Rb3ScCr2Se6 [C2/m]; r²SCAN+rVV10; me* at 14° from a: 1.2 m₀; electron effective mass along b: 1.7 m₀; electron effective mass at 14° from c*: 3.7 m₀
TlNpSnBr6 [P-31c], Np-237 Moessbauer spectrometry; r2SCAN; δIS (Np, rel. to NpAl2): 29 mm/s